Computed values

We ran GGA-PBE on a sheet of ZrMoS4 (#59) (thickness of 2 layers) and found that its work function φ is 6.15 eV.
When Ag4Mg2Ge2Te5S3 (P1) is calculated with GGA-PBEsol, the electron band mass is 0.19 m₀.
When a sheet of hafnium ditelluride (#164) (thickness of 5 layers) is calculated with RPBE, the electronic DOS in a window of about ±0.2 eV centered on the Fermi energy is 0.278 states/eV per atom.
We ran GGA-PBE on HfCoNiSi2 (#119) (remark: without LO-TO splitting) and found that its maximum zone-center phonon frequency (no LO-TO splitting) is 505 cm^-1.
When the (010) surface of GeSi5 (Imm2) (11.6 Å film, hydrogen-capped) is calculated with GGA-PBEsol, the E_vac − E_CBM is 3.72 eV.
When Os2P2NCl (#7) is calculated with PET-OMAD-S (machine-learned potential), the atomic volume is 13.7 Å³ per atom.
When the (100) surface of VO2(B) (C2/m) (5.7 Å film) is calculated with GGA-PBE, the surface formation energy is 0.31 J m⁻².
When VTaSe4 (#65) is calculated with PET-OMat-S (machine-learned potential), the formation enthalpy is -0.59 eV atom⁻¹.
When Sn2Si3Ge11 (#6) is calculated with GFN1-xTB (tight binding), the max. Γ phonon freq. (computed cell) is 383.2 cm^-1 and the excess enthalpy over a mechanical mixture of Pm Sn5Ge11 and Pm Si5Ge11 is 10.91 meV/atom.
When a (110) film of silver thiogallate (thickness ≈ 8 Å, indices referred to the ordered cell, Se substituted for the outermost S) is calculated with GGA-PBE, the ionization energy is 5.85 eV.
When RuNiSi (10-10) (#189) (film thickness 5.8 Å) is calculated with GGA-PBEsol, the work function φ is 5.09 eV.
We ran PET-MAD-S 1.6 (machine-learned potential) on GaAlNP (11-20) (#160) (film thickness 5.1 Å) and found that its surface formation energy is 0.80 J m⁻².
When Br substituting for S in zinc-blende ZnS (F-43m) (12.5% Br) is calculated with GGA-PBEsol, the calculated maximum gap around the Fermi energy is 1.738 eV and the calculated occupied-unoccupied gap is 0.000 eV. Experiment gives undoped ZnS (zinc blende, F-43m) a band gap of 3.68 eV (direct, bulk).
When B2AsSb (11-20) (#160) (film thickness 7.1 Å) is calculated with GGA-PBEsol, the avg. NN distance rNN is 2.086 Å, the height difference between the highest and lowest nuclei in the film is 6.052 Å and the smallest interatomic separation is 2.024 Å.
We ran LDA on rutile titanium dioxide (001) (film thickness 5.8 Å) and found that its surface formation energy is 1.35 J m⁻². Experimentally, TiO2 (rutile, P42/mnm) has a mean surface energy of 2.2 J/m² (calorimetry).
When indium bismuthide (#129) is calculated with GGA-PBEsol, the unit-cell edge length a is 4.893 Å and the lattice parameter c is 4.881 Å. As measured, InBi (P4/nmm) has a = 5, c = 4.77 Å (PH4I type (B10)).
When wurtzite magnesium selenide (11-20) (#186) (film thickness 8.4 Å) is calculated with revTPSS, the ionization energy is 6.37 eV.
We ran MACE-MPA-0 (machine-learned potential) on ScGaIn2O6 (#146) and found that its elastic constant C44 is 63.58 GPa, its max. Γ phonon freq. (computed cell) is 597.8 cm^-1, its ν_VRH is 0.315, its longitudinal wave velocity of the polycrystalline aggregate is 6.411 km s⁻¹, its shear sound speed (polycrystalline) is 3.333 km s⁻¹ and its θD from elastic constants is 484.0 K.
When an aluminum-on-silicon substitution (AlSi) (site 4 of 4) in SnSi2Ge3 (#1) (1 of 12 replaced) is calculated with GGA-PBEsol, the unit-cell edge length a is 4.036 Å, the lattice parameter b is 8.135 Å, the lattice parameter c is 9.086 Å, the average distance from the impurity site to the 4 nearest atoms is 2.497 Å and the ΔV_atom/V_atom is 0.301 %.
When a neutral vanadium-on-tungsten antisite defect (site 1 of 2) in W2MoVS8 (#25) (cell size N_atoms = 24) is calculated with PBE+D3(BJ), the mean outward displacement of first-shell atoms from the defect site is -0.053 Å and the max. displacement of host atoms is 0.055 Å.
When a sheet of PbSiN2 (#156) (1 monolayer) is calculated with SCAN (remark: doubtful), the E_vac − E_CBM is 4.74 eV.
When SnSiO4 (010) (#65) (film thickness 9.7 Å) is calculated with PBE+D3, the calculated Eg^dir is 0.988 eV.
We ran r²SCAN on In4AlP2As3 (#160) and found that its calculated electronic band gap is 0.49 eV.
We ran r²SCAN on a neutral Cu vacancy in Cu3N (Pm-3m) (32-atom cell, Cu-rich) and found that its defect formation enthalpy ΔHf is 0.60 eV.